| Crystal | Symmetry | System | Functional | Remark | Result |
|---|---|---|---|---|---|
| monoclinic tantalum sulfide (Ta<sub>2</sub>S<sub>5</sub>) | C2/m | - | DFT-LDA | doubtful | density of states within about 0.2 eV of the Fermi energy 0.204 states/eV per atom |
| NiTiO2Br2 | Pmm2 | sheet, 1 layer | rev-vdW-DF2 | doubtful | electron affinity (EA) 6.04 eV |
| orthorhombic ruthenium niobium oxide (RuNbO<sub>4</sub>) | Cmmm | - | r²SCAN | - | density of states within about 0.4 eV of the Fermi energy 0.588 states/eV per atom |
| hexagonal Sr-La compound SrLa | P-6m2 | - | GGA-PBE | - | density of states within about 0.2 eV of the Fermi energy 1.689 states/eV per atom; average v<sub>F</sub> 2.314 10⁵ m/s |